Computed values

Within r2SCAN meta-GGA, an O atom (bonded to 2 Ga and 1 Zn; 3.28 Å from the defect) at an O vacancy holding one H (charge +1; as H on metal; the missing O was bonded to 1 Ga and 3 Zn; nearest metals Ga at 1.8 Å, Zn at 2.1 Å, Zn at 2.6 Å, Zn at 2.8 Å and Ga at 3.2 Å) in Ga-Zn-O in the amorphous phase (Ga:Zn at. ratio 1:5) (remark: not checked against measurements; a learned potential made the glass; without the cell's charged background, about 0.2 eV higher per unit of positive charge; with the core hole its sign may differ) is found to have an initial-state chemical shift of the O 1s binding energy from its mean in the defect-free film of 0.38 eV and an initial-state contribution to the O 1s binding energy shift, referenced to the same atom with no defect present of 0.08 eV.
Within r2SCAN meta-GGA, an O atom (bonded to 4 In; 3.14 Å from the defect) at an O vacancy (charge +2; the missing O was bonded to 3 In and 1 Ga; nearest metals Ga at 2.0 Å, In at 2.3 Å, In at 2.7 Å, In at 2.8 Å and In at 3.1 Å) in In-Ga-O in the amorphous phase (In:Ga at. ratio 3:1) (remark: not checked against measurements; a learned potential made the glass; without the cell's charged background, about 0.2 eV higher per unit of positive charge; with the core hole its sign may differ) is found to have an initial-state chemical shift of the O 1s binding energy from its mean in the defect-free film of 0.38 eV and an initial-state contribution to the O 1s binding energy shift, referenced to the same atom with no defect present of -0.03 eV.
An O atom (bonded to 3 In; 3.19 Å from the defect) at interstitial H (charge -1; as a hydroxyl; nearest metals Zn at 2.5 Å, In at 2.8 Å, In at 3.0 Å, In at 3.1 Å and Zn at 3.2 Å) in amorphous In-Ga-Zn oxide (In:Ga:Zn = 2:1:2) was studied in r2SCAN meta-GGA (remark: not checked against measurements; a learned potential made the glass; metals trap two of the electrons, and in HSE06 such forms are almost never as stable as charge +1; without the cell's charged background, about 0.2 eV higher per unit of positive charge; with the core hole its sign may differ), where its initial-state chemical shift of the O 1s binding energy from its mean in the defect-free film equals -0.57 eV and its initial-state contribution to the O 1s binding energy shift, referenced to the same atom with no defect present equals 0.01 eV.
Within r2SCAN meta-GGA, an O atom (bonded to 1 In and 2 Ga; 3.64 Å from the defect) at an O vacancy (charge 0; the missing O was bonded to 1 In and 2 Ga; nearest metals Ga at 1.6 Å, Ga at 1.6 Å, In at 2.3 Å, Ga at 3.5 Å and Ga at 3.8 Å) in amorphous In-Ga-Zn oxide (In:Ga:Zn = 2:3:1) (remark: not checked against measurements; a learned potential made the glass; with the core hole its sign may differ) is found to have an initial-state chemical shift of the O 1s binding energy from its mean in the defect-free film of 0.22 eV and an initial-state contribution to the O 1s binding energy shift, referenced to the same atom with no defect present of 0.08 eV.
Within r2SCAN meta-GGA, an O atom (bonded to 2 In and 2 Ga; 3.14 Å from the defect) at an O vacancy (charge +2; the missing O was bonded to 1 In, 1 Ga and 1 Zn; nearest metals In at 2.1 Å, Ga at 2.1 Å, Zn at 2.4 Å, In at 3.2 Å and Ga at 3.3 Å) in amorphous In-Ga-Zn oxide (In:Ga:Zn = 3:1:1) (remark: not checked against measurements; a learned potential made the glass; without the cell's charged background, about 0.2 eV higher per unit of positive charge; with the core hole its sign may differ) is found to have an initial-state chemical shift of the O 1s binding energy from its mean in the defect-free film of 0.73 eV and an initial-state contribution to the O 1s binding energy shift, referenced to the same atom with no defect present of -0.22 eV.
An O atom (bonded to 1 In, 1 Ga and 1 Zn; 3.87 Å from the defect) at interstitial H (charge -1; as a hydroxyl; nearest metals Ga at 2.4 Å, Ga at 2.7 Å, In at 2.8 Å, In at 3.0 Å and Ga at 3.1 Å) in amorphous In-Ga-Zn oxide (In:Ga:Zn = 1:4:1) was studied in r2SCAN meta-GGA (remark: not checked against measurements; a learned potential made the glass; metals trap two of the electrons, and in HSE06 such forms are almost never as stable as charge +1; without the cell's charged background, about 0.2 eV higher per unit of positive charge; with the core hole its sign may differ), where its initial-state chemical shift of the O 1s binding energy from its mean in the defect-free film equals -0.55 eV and its initial-state contribution to the O 1s binding energy shift, referenced to the same atom with no defect present equals -0.02 eV.
An O atom (bonded to 2 Ga and 2 Zn; 3.53 Å from the defect) at interstitial H (charge -1; as a hydroxyl; nearest metals Zn at 2.5 Å, Ga at 2.5 Å, Ga at 2.6 Å, Ga at 2.6 Å and Ga at 2.8 Å) in Ga-Zn-O in the amorphous phase (Ga:Zn at. ratio 5:1) was studied in r2SCAN meta-GGA (remark: not checked against measurements; a learned potential made the glass; metals trap two of the electrons; without the cell's charged background, about 0.2 eV higher per unit of positive charge; with the core hole its sign may differ), where its initial-state chemical shift of the O 1s binding energy from its mean in the defect-free film equals -0.34 eV and its initial-state contribution to the O 1s binding energy shift, referenced to the same atom with no defect present equals -0.54 eV.
Within r2SCAN meta-GGA, an O atom (bonded to 4 In; 3.11 Å from the defect) at interstitial H (charge +1; as a hydroxyl; nearest metals In at 2.6 Å, In at 2.7 Å, In at 2.7 Å, Ga at 2.8 Å and In at 3.0 Å) in amorphous In-Ga-Zn-O (In:Ga:Zn = 3:2:1) (remark: not checked against measurements; a learned potential made the glass; without the cell's charged background, about 0.2 eV higher per unit of positive charge; with the core hole its sign may differ) is found to have an initial-state chemical shift of the O 1s binding energy from its mean in the defect-free film of -0.10 eV and an initial-state contribution to the O 1s binding energy shift, referenced to the same atom with no defect present of 0.24 eV.
An O atom (neighbours Ga at 1.80 Å (which has 4 O), In at 2.09 Å (5 O), In at 2.17 Å (6 O); 2.52 Å from the defect) at an O vacancy holding one H (charge -1; as H on metal; the missing O was bonded to 1 In and 3 Ga; nearest metals Ga at 1.4 Å, Ga at 2.0 Å, Ga at 2.3 Å, In at 3.1 Å and Ga at 3.3 Å) in amorphous In-Ga oxide (In:Ga = 1:2) was studied in r2SCAN meta-GGA (remark: not checked against measurements; a learned potential made the glass; metals trap two of the electrons, and in HSE06 such forms are almost never as stable as charge +1; without the cell's charged background, about 0.2 eV higher per unit of positive charge; with the core hole its sign may differ), where its initial-state chemical shift of the O 1s binding energy from its mean in the defect-free film equals -0.85 eV and its initial-state contribution to the O 1s binding energy shift, referenced to the same atom with no defect present equals -1.70 eV.
Within r2SCAN meta-GGA, an O atom (bonded to 2 In and 1 Ga; to 2 In and 2 Ga without the defect; 3.17 Å from the defect) at an O vacancy holding one H (charge -1; as H on metal; the missing O was bonded to 1 In, 1 Ga and 2 Zn; nearest metals Zn at 1.3 Å, Ga at 1.9 Å, Zn at 1.9 Å, In at 2.6 Å and Ga at 3.2 Å) in amorphous phase of InGaZnO₄ (3 K/ps quench) (remark: not checked against measurements; a learned potential made the glass; it may ionize in a larger cell; metals trap two of the electrons, and in HSE06 such forms are almost never as stable as charge +1; without the cell's charged background, about 0.2 eV higher per unit of positive charge; with the core hole its sign may differ) is found to have an initial-state chemical shift of the O 1s binding energy from its mean in the defect-free film of -0.43 eV and an initial-state contribution to the O 1s binding energy shift, referenced to the same atom with no defect present of -0.17 eV.
An O atom (bonded to 1 In and 3 Zn; 2.63 Å from the defect) at an O vacancy holding two H (charge 0; as two H on metals; the missing O was bonded to 3 In and 1 Zn; nearest metals Zn at 2.3 Å, In at 2.3 Å, In at 2.4 Å, In at 2.5 Å and In at 3.0 Å) in amorphous In-Ga-Zn-O (In:Ga:Zn = 1:3:6) was studied in r2SCAN meta-GGA (remark: not checked against measurements; a learned potential made the glass; with the core hole its sign may differ), where its initial-state chemical shift of the O 1s binding energy from its mean in the defect-free film equals 0.24 eV and its initial-state contribution to the O 1s binding energy shift, referenced to the same atom with no defect present equals -0.04 eV.
An O atom (bonded to 3 Ga; 2.61 Å from the defect) at an O vacancy holding one H (charge +1; as H on metal; the missing O was bonded to 3 Ga; nearest metals Ga at 1.8 Å, Ga at 1.9 Å, Ga at 2.2 Å, Ga at 3.6 Å and Ga at 3.8 Å) in In-Ga-O in the amorphous phase (In:Ga at. ratio 1:5) was studied in r2SCAN meta-GGA (remark: not checked against measurements; a learned potential made the glass; without the cell's charged background, about 0.2 eV higher per unit of positive charge; with the core hole its sign may differ), where its initial-state chemical shift of the O 1s binding energy from its mean in the defect-free film equals 0.62 eV and its initial-state contribution to the O 1s binding energy shift, referenced to the same atom with no defect present equals -0.04 eV.
Within r2SCAN meta-GGA, an O atom (bonded to 3 In; 3.76 Å from the defect) at an O vacancy (charge +2; the missing O was bonded to 2 In and 1 Ga; nearest metals Ga at 2.0 Å, In at 2.3 Å, In at 2.6 Å, Ga at 2.9 Å and Ga at 3.7 Å) in In-Ga-O in the amorphous phase (In:Ga at. ratio 2:1) (remark: not checked against measurements; a learned potential made the glass; without the cell's charged background, about 0.2 eV higher per unit of positive charge; with the core hole its sign may differ) is found to have an initial-state chemical shift of the O 1s binding energy from its mean in the defect-free film of -0.89 eV and an initial-state contribution to the O 1s binding energy shift, referenced to the same atom with no defect present of -0.05 eV.
Within r2SCAN meta-GGA, an O atom (bonded to 4 In; 3.65 Å from the defect) at interstitial H (charge -1; as H on metal; nearest metals Zn at 1.6 Å, In at 1.9 Å, Zn at 2.1 Å, Zn at 2.6 Å and Zn at 3.2 Å) in In-Zn-O in the amorphous phase (In:Zn at. ratio 1:2) (remark: not checked against measurements; a learned potential made the glass; usually not the lowest form at this charge; without the cell's charged background, about 0.2 eV higher per unit of positive charge; with the core hole its sign may differ) is found to have an initial-state chemical shift of the O 1s binding energy from its mean in the defect-free film of -0.19 eV and an initial-state contribution to the O 1s binding energy shift, referenced to the same atom with no defect present of -0.10 eV.
Within r2SCAN meta-GGA, an O atom (bonded to 2 In and 2 Ga; 2.39 Å from the defect) at an O vacancy with one H 3.5 Å away (charge -1; as H on metal; the missing O was bonded to 1 In and 2 Ga; the metals nearest to the vacant site are In at 1.5 Å, Ga at 1.7 Å, In at 2.6 Å, Ga at 2.9 Å and Ga at 3.2 Å) in amorphous In-Ga-Zn-O (In:Ga:Zn = 1:2:1) (remark: not checked against measurements; a learned potential made the glass; metals trap two of the electrons, and in HSE06 such forms are almost never as stable as charge +1; without the cell's charged background, about 0.2 eV higher per unit of positive charge; with the core hole its sign may differ) is found to have an initial-state chemical shift of the O 1s binding energy from its mean in the defect-free film of 0.27 eV and an initial-state contribution to the O 1s binding energy shift, referenced to the same atom with no defect present of -0.08 eV.
Within r2SCAN meta-GGA, an O atom (bonded to 3 Ga; 3.63 Å from the defect) at interstitial H (charge -1; as H on metal; nearest metals Ga at 1.5 Å, Zn at 2.4 Å, Ga at 2.5 Å, Ga at 2.9 Å and Ga at 3.3 Å) in Ga-Zn-O in the amorphous phase (Ga:Zn at. ratio 2:1) (remark: not checked against measurements; a learned potential made the glass; usually not the lowest form at this charge; without the cell's charged background, about 0.2 eV higher per unit of positive charge; with the core hole its sign may differ) is found to have an initial-state chemical shift of the O 1s binding energy from its mean in the defect-free film of 0.01 eV and an initial-state contribution to the O 1s binding energy shift, referenced to the same atom with no defect present of -0.28 eV.